Computed values

| crystal | symmetry | case | functional | remark | result |
|---|---|---|---|---|---|
| rhombohedral Sn3Se4 (0001) | R-3m | outermost layer Se, subsurface Sn | r²SCAN+rVV10 | - | outer atoms move out from slab middle (Se) 0.01 Å |
| monoclinic hafnium(IV) oxide | P21/c | titanium–fluorine complex (Ti_Hf–F_O) | HSE06 | - | net spin moment (charge +1) 0 μB; net spin moment (charge 0) 1 μB; net spin moment (charge -1) 2 μB |
| InGaAs2 | - | Ca migration by the interstitial mechanism, ordered zinc-blende, charge +2 | RPA+ on HSE06's orbitals | The program warned of gap_may_close | migration barrier (within the (0 0 1) plane) 1.26 eV |
| orthorhombic La3Ni4Ge4 (010) | Immm | outermost layer La3Ni4Ge4, subsurface La3Ni4Ge4 | r2SCAN | - | outer atoms move out from slab middle (Ni) -0.28 Å |
| monoclinic Tl2HfSe3 | P21/m | aluminum substitutional on hafnium | HSE06 | - | transition level above valence band (0/-1) 0.00 eV; transition level below conduction band (0/-1) 1.02 eV |
| CuxAg1−xInTe2 (x = 0.65) | I-42d | disordered solid solution | r²SCAN+rVV10 | - | mixing energy 3.9 meV/atom; interaction parameter 0.069 eV per shared site; density 6.01 g/cm³; volume above Vegard's law 0.0 % |
| monoclinic Hf3N4 (trihafnium tetranitride) | C2/m | silicon substitutional on nitrogen, Wyck. 4i, x/a = 0.15, y/b = 0, z/c = 0.34 | r²SCAN with HSE06 band edges | further charges may be stable | unpaired electrons (charge +3) 0.00; unpaired electrons (charge +2) 1; unpaired electrons (charge +1) 0.00 |
| half-Heusler ScPtBi (110) | - | outermost layer ScPtBi, subsurface ScPtBi | r2SCAN | - | outer atoms move out from slab middle (Sc) -0.19 Å; outer atoms move out from slab middle (Pt) -0.21 Å; outer atoms move out from slab middle (Bi) 0.27 Å |
| triclinic UTe4Br5 (011) | P-1 | outermost layer Te, subsurface Te, Te (out of Te2Br), Te, Te, TeBr (out of Te2Br), TeBr, Te and 2 Br | r²SCAN+rVV10 | - | moment within spheres of topmost atoms (U) 1.94 μB |
| tetragonal MgGa2SiN4 | I-42m | magnesium vacancy, under the most favorable growth conditions for the defect | r²SCAN with HSE06 band edges | further charges may be stable | formation energy with Fermi level at valence band top (charge +4) 4.32 eV; formation energy with Fermi level at valence band top (charge +3) 4.55 eV; formation energy with Fermi level at valence band top (charge +1) 3.77 eV; formation energy with Fermi level at valence band top (charge 0) 4.83 eV; formation energy with Fermi level at valence band top (charge -1) 6.29 eV; formation energy with Fermi level at valence band top (charge -2) 8.36 eV |
| monoclinic Ba8Rh2Au3 | C2/m | - | r2SCAN | - | states at Fermi level with spin-orbit coupling 0.60 per eV per atom |
| AA-stacked graphite (carbon) | - | - | r²SCAN+rVV10 | - | nearest neighbours (C–C) 1.42 Å |
| monoclinic Ti6CO3N2 (001) | C2/m | outermost layer N, subsurface Ti, O, Ti and N | r2SCAN | - | work function 3.50 eV |
| claudetite I (arsenious oxide) | - | neutral oxygen vacancy, 4e site (0.14, 0.22, 0.57), under O-rich conditions | r²SCAN+rVV10 | - | unrelaxed formation energy 3.82 eV; change of net moment 0.0 μB |
| triclinic FeH10C8O12 | P-1 | - | r²SCAN+U+rVV10 | - | nearest neighbours (H–O) 0.98 Å; nearest neighbours (C–O) 1.23 Å; nearest neighbours (Fe–O) 2.06 Å |
| InxSc1−xTaO4 (x = 0.75) | P2/c | disordered solid solution | r2SCAN | - | formation energy -2.84 eV per atom |